At the HSE06 hybrid DFT level, the O-S pair (O_C–S_C) in 4H-SiC (P63mc, no. 186) (remark: O_C–S_C(+4) may not be converged) shows a binding energy of the complex (Fermi energy at the valence band edge, positive if bound) of -1.71 eV.
At the PBE0 level, the Ga-N pair (Ga_Al–N_O) in θ-Al2O3 shows a binding energy of the complex ((Ga_Al-N_O)^{+3} from Ga_Al^{0} + N_O^{+3}, positive if bound) of -0.64 eV, a binding energy of the complex ((Ga_Al-N_O)^{+1} from Ga_Al^{0} + N_O^{+1}, positive if bound) of 0.29 eV, a binding energy of the complex ((Ga_Al-N_O)^{0} from Ga_Al^{0} + N_O^{0}, positive if bound) of 0.26 eV and a binding energy of the complex ((Ga_Al-N_O)^{-1} from Ga_Al^{0} + N_O^{-1}, positive if bound) of 0.31 eV.
According to PBE0, Ge on Ga's site next to Sn on Ga's site in beta-Ga2O3 (C2/m) has a binding energy of the complex ((Ge_Ga-Sn_Ga)^{+2} from Ge_Ga^{+1} + Sn_Ga^{+1}, positive if bound) of -0.37 eV.
At the HSE06 hybrid DFT level, the Ga-Sn pair (Ga_As–Sn_Ga) in zinc-blende GaAs (F-43m, no. 216) (remark: Ga_As–Sn_Ga(0) can rearrange into a lower defect) shows a binding energy of the complex ((Ga_As-Sn_Ga)^{0} from Ga_As^{-1} + Sn_Ga^{+1}, positive if bound) of 0.79 eV.
At the HSE06 hybrid DFT level, the N-Sn pair (N_O–Sn_Hf) in m-HfO2 shows a binding energy of the complex ((N_O-Sn_Hf)^{+4} from N_O^{+4} + Sn_Hf^{0}, positive if bound) of 0.09 eV, a binding energy of the complex ((N_O-Sn_Hf)^{+2} from N_O^{+2} + Sn_Hf^{0}, positive if bound) of 0.31 eV, a binding energy of the complex ((N_O-Sn_Hf)^{+1} from N_O^{+1} + Sn_Hf^{0}, positive if bound) of 0.43 eV and a binding energy of the complex ((N_O-Sn_Hf)^{-1} from N_O^{-1} + Sn_Hf^{0}, positive if bound) of 0.33 eV.
According to HSE06 hybrid DFT, the C-Si pair (C_N–Si_B) in c-BN has a binding energy of the complex ((C_N-Si_B)^{+1} from C_N^{0} + Si_B^{+1}, positive if bound) of 0.07 eV and a binding energy of the complex ((C_N-Si_B)^{0} from C_N^{-1} + Si_B^{+1}, positive if bound) of 1.04 eV.
According to r2SCAN meta-GGA, the Ga-H pair (Ga_Si–H_i) in diamond cubic Si has a binding energy of the complex ((Ga_Si-H_i)^{0} from Ga_Si^{-1} + H_i^{+1}, positive if bound) of 0.97 eV.
At the HSE06 hybrid DFT level, the C-vacancy pair (C_Si–V_Ge) in zinc-blende Si0.5Ge0.5 (an ordered alloy) (remark: C_Si–v_Ge(-1) can rearrange into a lower defect; C_Si(0) can rearrange into a lower defect; v_Ge(-1) can rearrange into a lower defect) shows a binding energy of the complex (Fermi energy at mid-gap, positive if bound) of 0.36 eV.
According to HSE06 hybrid DFT, the F-Ti pair (F_O–Ti_Mg) in rock-salt MgO has a binding energy of the complex ((F_O-Ti_Mg)^{+3} from F_O^{+1} + Ti_Mg^{+2}, positive if bound) of -1.21 eV, a binding energy of the complex ((F_O-Ti_Mg)^{+2} from F_O^{+1} + Ti_Mg^{+1}, positive if bound) of -0.69 eV, a binding energy of the complex ((F_O-Ti_Mg)^{+1} from F_O^{+1} + Ti_Mg^{0}, positive if bound) of 0.01 eV and a binding energy of the complex ((F_O-Ti_Mg)^{0} from F_O^{+1} + Ti_Mg^{0} + e⁻, positive if bound) of 0.32 eV.
According to r2SCAN meta-GGA, the Ge-Mg pair (Ge_Al–Mg_Al) in w-AlN has a binding energy of the complex ((Ge_Al-Mg_Al)^{+1} from Ge_Al^{+1} + Mg_Al^{0}, positive if bound) of 0.14 eV, a binding energy of the complex ((Ge_Al-Mg_Al)^{0} from Ge_Al^{+1} + Mg_Al^{-1}, positive if bound) of 0.59 eV and a binding energy of the complex ((Ge_Al-Mg_Al)^{-2} from Ge_Al^{-1} + Mg_Al^{-1}, positive if bound) of -0.29 eV.
At the HSE06 hybrid DFT level, the As-Ga pair (As_Ge–Ga_Ge) in rutile GeO2 shows a binding energy of the complex (Fermi energy at the valence band edge, positive if bound) of 0.24 eV, a binding energy of the complex (Fermi energy at mid-gap, positive if bound) of 0.48 eV, a binding energy of the complex (Fermi energy at the conduction band edge, positive if bound) of 0.22 eV and a binding energy of the complex (neutral defects, positive if bound) of 3.98 eV.
At the HSE06 hybrid DFT level, Ti on Hf's site next to interstitial H in HfZrO4 (Pc) (an ordered alloy) shows a binding energy of the complex (Fermi energy at mid-gap, positive if bound) of 0.15 eV, a binding energy of the complex (Fermi energy at the conduction band edge, positive if bound) of -0.02 eV and a binding energy of the complex (neutral defects, positive if bound) of 2.06 eV.
At the HSE06 hybrid DFT level, the Al-H pair (Al_Si–H_i) in sinoite (Si2N2O) shows a binding energy of the complex ((Al_Si-H_i)^{+1} from Al_Si^{0} + H_i^{+1}, positive if bound) of 0.50 eV, a binding energy of the complex ((Al_Si-H_i)^{0} from Al_Si^{-1} + H_i^{+1}, positive if bound) of 1.24 eV and a binding energy of the complex ((Al_Si-H_i)^{-2} from Al_Si^{-1} + H_i^{-1}, positive if bound) of -0.63 eV.
At the HSE06 hybrid DFT level, F on O's site next to F on O's site in rutile TiO2 (P42/mnm) (remark: sensitive to the host's soft mode) shows a binding energy of the complex (Fermi level at the host's own trapped hole's level, positive if bound) of 0.07 eV, a binding energy of the complex (Fermi energy at mid-gap, positive if bound) of 0.07 eV, a binding energy of the complex (Fermi level at the host's own trapped electron's level, positive if bound) of 0.03 eV and a binding energy of the complex (neutral defects, positive if bound) of 0.03 eV.
At the PBE0 level, the N-H pair (N_O–H_i) in hexagonal La2O3 (P-3m1, no. 164) shows a binding energy of the complex ((N_O-H_i)^{0} from N_O^{-1} + H_i^{+1}, positive if bound) of 1.51 eV and a binding energy of the complex ((N_O-H_i)^{-2} from N_O^{-1} + H_i^{-1}, positive if bound) of -0.04 eV.
According to HSE06 hybrid DFT, Hf on Zr's site next to Si on Zr's site in monoclinic ZrO2 (P21/c) has a binding energy of the complex (Fermi level at the host's own trapped hole's level, positive if bound) of -0.04 eV, a binding energy of the complex (Fermi energy at mid-gap, positive if bound) of -0.01 eV and a binding energy of the complex (neutral defects, positive if bound) of -0.01 eV.